Computed values

TiNbPt₄Al₂ intermetallic in P4/mmm by revTPSS -> mean density of states in a window of roughly ±0.2 eV centred on E_F 0.848 states/eV per atom